First-principles data

[PBE] CaPbHf2O6 (#38): electron band mass = 0.72 m_0
[PBEsol] Sr3CdF8 (#221): electron band mass = 0.58 m_0